Simulation summary

At the r2SCAN + T-matrix and Boltzmann transport level, an aluminum substitutional on carbon (AlC) in 4H-SiC (4H polytype, hexagonal (h) C site, charge +1, 2 unpaired electrons, no free-carrier scattering, averaged over directions) (remark: this method missed its lab check on dopants that give free carriers; the defect's scattering is probably a little low; leaves out scattering by the defect's spin or reorientation; rough, as it's largely extrapolated to long waves) shows a phonon thermal conductivity at room temperature and a defect density of 1 × 10²¹ cm⁻³ of 60.1 W/m-K.

According to r2SCAN + T-matrix and Boltzmann transport, a copper substitutional on aluminum (CuAl) in cubic AlSb (F-43m, no. 216) (charge -2, no free-carrier scattering) (remark: this method missed its lab check on dopants that give free carriers; the defect's scattering is probably a little low) has a lattice thermal conductivity at room temperature for a defect concentration of 1 × 10¹⁷ cm⁻³ of 62.7 W/m-K, a phonon heat conductivity for 1 × 10¹⁸ defects per cubic centimetre at room temperature of 62.0 W/m-K, a κph (T = 300 K, n_def = 1 × 10¹⁹ cm⁻³) of 56.3 W/m-K, a phononic thermal conductivity at room temperature with 1 × 10²⁰ defects per cubic centimeter of 35.8 W/m-K and a phonon thermal conductivity at room temperature and a defect density of 1 × 10²¹ cm⁻³ of 15.6 W/m-K.

According to PBEsol (partly with r2SCAN force constants) + T-matrix and Boltzmann transport, a nitrogen substitutional on phosphorus (NP) in cubic GaP (neutral, 1e20 defects/cm³) (remark: the same calculation in r2SCAN missed its lab check) has a κ_lat at room temperature with the defects modeled as pure mass disorder of 91.4 W/m-K and a lattice thermal conductivity at room temperature with defect scattering from force-constant changes only of 71.5 W/m-K.

According to PBEsol (partly with r2SCAN force constants) + T-matrix and Boltzmann transport, a manganese substitutional on aluminum (MnAl) in w-AlN (neutral, 4 unpaired electrons, 1e20 defects/cm³) (remark: the same calculation in r2SCAN missed its lab check; leaves out scattering by the defect's spin or reorientation; sensitive to a small gap between the defect's levels) has an in-plane (⊥ c) lattice thermal conductivity at room temperature of 123 W/m-K and a lattice thermal conductivity along the c axis at room temperature of 130 W/m-K.

At the HSE06 (partly with r2SCAN force constants) + T-matrix and Boltzmann transport level, interstitial sodium (Naᵢ) in corundum (Al₂O₃) (charge +1, no free-carrier scattering, averaged over directions) (remark: the same calculation in r2SCAN missed its lab check on dopants that give free carriers; the defect's scattering is probably a little low) shows a lattice thermal conductivity at room temperature for a defect concentration of 1 × 10¹⁷ cm⁻³ of 37.3 W/m-K, a phonon heat conductivity for 1 × 10¹⁸ defects per cubic centimetre at room temperature of 37.3 W/m-K, a κph (T = 300 K, n_def = 1 × 10¹⁹ cm⁻³) of 36.6 W/m-K, a phononic thermal conductivity at room temperature with 1 × 10²⁰ defects per cubic centimeter of 32.3 W/m-K and a phonon thermal conductivity at room temperature and a defect density of 1 × 10²¹ cm⁻³ of 21.2 W/m-K.

At the PBEsol (partly with r2SCAN force constants) + T-matrix and Boltzmann transport level, Ta on B's site in BN (F-43m) (neutral, 2 unpaired electrons, 1e20 defects/cm³) (remark: the same calculation in r2SCAN missed its lab check; leaves out scattering by the defect's spin or reorientation; rough, as a distortion around the defect is nearly unstable; the force constants are rough) shows a κph at room temperature for a 20 nm phonon-boundary scattering length of 55.9 W/m-K, a κph at room temperature for a 100 nm phonon-boundary scattering length of 134 W/m-K and a κph at room temperature for a 1000 nm phonon-boundary scattering length of 235 W/m-K.

According to PBEsol (partly with r2SCAN force constants) + T-matrix and Boltzmann transport, a carbon substitutional on zinc (CZn) in wurtzite ZnO (P6₃mc, no. 186) (charge +2, C relaxed off the site, no free-carrier scattering, 1e20 defects/cm³, averaged over directions) (remark: the same calculation in r2SCAN missed its lab check on dopants that give free carriers; rough, as an atom is too loosely held to be harmonic) has a κ_lat at room temperature with the defects modeled as pure mass disorder of 41.4 W/m-K.

According to r2SCAN + T-matrix and Boltzmann transport, substitutional gold (AuGe) in diamond-cubic Ge (charge -1, no free-carrier scattering, 1e20 defects/cm³) (remark: this method missed its lab check on dopants that give free carriers; rough, as its electronic state depends on the k-points; sensitive to a small gap between the defect's levels) has a κph at room temperature for a 20 nm phonon-boundary scattering length of 5.69 W/m-K, a κph at room temperature for a 100 nm phonon-boundary scattering length of 9.36 W/m-K and a κph at room temperature for a 1000 nm phonon-boundary scattering length of 12.8 W/m-K.

At the HSE06 (partly with r2SCAN force constants) + T-matrix and Boltzmann transport level, a manganese substitutional on silicon (MnSi) in beta-Si₃N₄ (charge -2, 5 unpaired electrons, no free-carrier scattering, averaged over directions) (remark: the same calculation in r2SCAN missed its lab check on dopants that give free carriers; the defect's scattering is probably a little low; leaves out scattering by the defect's spin or reorientation; may not be converged in the phonon mesh; rough, as it's largely extrapolated to long waves; this method makes the pure crystal's conductivity far too high) shows a phonon thermal conductivity at room temperature and a defect density of 1 × 10²¹ cm⁻³ of 28.6 W/m-K.

According to PBEsol (partly with r2SCAN force constants) + T-matrix and Boltzmann transport, a nitrogen substitutional on oxygen (NO) in cubic MgO (Fm-3m, no. 225) (charge -1, no free-carrier scattering, 1e20 defects/cm³) (remark: the same calculation in r2SCAN missed its lab check on dopants that give free carriers) has a κ_lat at room temperature with the defects modeled as pure mass disorder of 54.1 W/m-K.

At the PBEsol (partly with r2SCAN force constants) + T-matrix and Boltzmann transport level, substitutional gallium (GaC) in cubic diamond (C) (charge -1, no free-carrier scattering) (remark: the same calculation in r2SCAN missed its lab check on dopants that give free carriers; rough, as it's largely extrapolated to long waves) shows a phonon thermal conductivity at room temperature and a defect density of 1 × 10²¹ cm⁻³ of 170 W/m-K.

According to r2SCAN + T-matrix and Boltzmann transport, a gold substitutional on germanium (AuGe) in zinc-blende Ge₀.₅Si₀.₅ (ordered model, charge -1, no free-carrier scattering) (remark: this method missed its lab check on dopants that give free carriers; rough, as its electronic state depends on the k-points; the real, disordered material conducts heat much less well; sensitive to a small gap between the defect's levels) has a lattice thermal conductivity at room temperature for a defect concentration of 1 × 10¹⁷ cm⁻³ of 123 W/m-K, a phonon heat conductivity for 1 × 10¹⁸ defects per cubic centimetre at room temperature of 104 W/m-K, a κph (T = 300 K, n_def = 1 × 10¹⁹ cm⁻³) of 66.4 W/m-K and a phononic thermal conductivity at room temperature with 1 × 10²⁰ defects per cubic centimeter of 27.1 W/m-K.

According to HSE06 (partly with r2SCAN force constants) + T-matrix and Boltzmann transport, interstitial arsenic (Asᵢ) in c-Si (charge +1, no free-carrier scattering, 1e20 defects/cm³) (remark: the same calculation in r2SCAN missed its lab check on dopants that give free carriers; from a small supercell, whose images affect the defect strongly) has a κph at room temperature for a 20 nm phonon-boundary scattering length of 11.8 W/m-K, a κph at room temperature for a 100 nm phonon-boundary scattering length of 20.0 W/m-K and a κph at room temperature for a 1000 nm phonon-boundary scattering length of 29.1 W/m-K.

At the PBEsol (partly with r2SCAN force constants) + T-matrix and Boltzmann transport level, a nitrogen substitutional on arsenic (NAs) in cubic BAs (F-43m, no. 216) (neutral) (remark: the same calculation in r2SCAN missed its lab check) shows a lattice thermal conductivity at room temperature for a defect concentration of 1 × 10¹⁷ cm⁻³ of 1240 W/m-K, a phonon heat conductivity for 1 × 10¹⁸ defects per cubic centimetre at room temperature of 1120 W/m-K, a κph (T = 300 K, n_def = 1 × 10¹⁹ cm⁻³) of 633 W/m-K, a phononic thermal conductivity at room temperature with 1 × 10²⁰ defects per cubic centimeter of 215 W/m-K and a phonon thermal conductivity at room temperature and a defect density of 1 × 10²¹ cm⁻³ of 80.2 W/m-K.

At the r2SCAN + T-matrix and Boltzmann transport level, Pb on Ga's site in zinc-blende GaAs (F-43m) (charge +1, no free-carrier scattering) (remark: this method missed its lab check on dopants that give free carriers; the defect's scattering is probably a little low) shows a lattice thermal conductivity at room temperature for a defect concentration of 1 × 10¹⁷ cm⁻³ of 42.5 W/m-K, a phonon heat conductivity for 1 × 10¹⁸ defects per cubic centimetre at room temperature of 41.5 W/m-K, a κph (T = 300 K, n_def = 1 × 10¹⁹ cm⁻³) of 36.5 W/m-K, a phononic thermal conductivity at room temperature with 1 × 10²⁰ defects per cubic centimeter of 24.0 W/m-K and a phonon thermal conductivity at room temperature and a defect density of 1 × 10²¹ cm⁻³ of 9.92 W/m-K.

According to HSE06 (partly with r2SCAN force constants) + T-matrix and Boltzmann transport, interstitial O in zinc-blende AlP (F-43m) (charge -2, no free-carrier scattering) (remark: the same calculation in r2SCAN missed its lab check on dopants that give free carriers; the defect's scattering is probably a little low) has a lattice thermal conductivity at room temperature for a defect concentration of 1 × 10¹⁷ cm⁻³ of 105 W/m-K, a phonon heat conductivity for 1 × 10¹⁸ defects per cubic centimetre at room temperature of 103 W/m-K, a κph (T = 300 K, n_def = 1 × 10¹⁹ cm⁻³) of 90.3 W/m-K, a phononic thermal conductivity at room temperature with 1 × 10²⁰ defects per cubic centimeter of 49.5 W/m-K and a phonon thermal conductivity at room temperature and a defect density of 1 × 10²¹ cm⁻³ of 18.4 W/m-K.